{"formula": "tetragonal Pt2NiCu3(001) surface", "sg": "I41/amd, no. 141", "case": "11.0 Å film", "xc": "hybrid DFT (HSE06)", "vacuum work function [eV]": 5.30}
{"formula": "In2Sn7", "sg": "P-31m", "case": "(0001) surface, 8.6 Å film", "xc": "hybrid DFT (HSE06)", "computed band gap [eV]": 0.00}
{"formula": "rhombohedral MnNi2Al4", "sg": "R-3m, no. 166", "xc": "MS-PBEl", "density of states N(E) averaged over approximately E_F ± 0.4 eV [states/eV per atom]": 0.445, "DOS spin polarization near E_F [%]": -28.38, "maximum atom-resolved spin moment [μB]": 3.058}
{"formula": "MgYAl4", "case": "(100) film, about 9 Å thick ({11-20} on the underlying hexagonal axes), with Cd for the outermost Mg", "xc": "BLYP", "vacuum work function [eV]": 3.39}
{"formula": "monoclinic In8Sn3(100) surface", "sg": "C2/m, no. 12", "case": "10.2 Å film", "xc": "GAM", "computed band gap [eV]": 0.00}
{"formula": "CsGaCl3", "sg": "P-1", "case": "(010) surface, 19.9 Å film", "xc": "DFT (PBEsol)", "E_surf [J/m2]": 0.09}
{"formula": "YSi3", "sg": "I4/mmm", "case": "Ca substituting for Y (17-fold site), 1 in 8", "xc": "DFT (PBEsol)", "density of states N(E) averaged over approximately E_F ± 0.4 eV [states/eV per atom]": 0.356}
{"formula": "Cd4Zn3SeTe6", "sg": "R3m", "case": "neutral Cd vacancy (site 1 of 4), 42-atom cell, from the pure elements", "xc": "r2SCAN+D4", "defect formation energy [eV]": 2.55}
{"formula": "monoclinic WMoSe2Te2", "sg": "C2/m, no. 12", "case": "sheet, 1 layer", "xc": "rev-vdW-DF2", "E_f [eV atom⁻¹]": -0.28}
{"formula": "tetragonal Ge4Si", "sg": "I41/amd, no. 141", "xc": "MACE-MPA-0 (machine-learned potential)", "E_f [eV atom⁻¹]": 0.01}
{"formula": "monoclinic Ba3Ga2(110) surface", "sg": "C2/c, no. 15", "case": "18.4 Å film", "xc": "r2SCAN+SOC", "density of states N(E) averaged over approximately E_F ± 0.2 eV [states/eV per atom]": 0.705}
{"formula": "tetragonal Cs2YbCl4", "sg": "I4/mmm, no. 139", "xc": "DFT (r2SCAN)", "compression modulus [GPa]": 22}